With SevenNet-0 (machine-learned potential), we obtain for HfMo₂N₃ (P3̄m1, #164) (remark: doubtful: it relaxed to a cell whose proportions differ from the given one's by over 8%; without LO-TO splitting) a highest zone-center phonon frequency of 398 cm⁻¹. Calculations on Hf₃SnO₈ (P4̄3m, #215) with revPBE yield a theoretical smallest direct gap of 3.566 eV.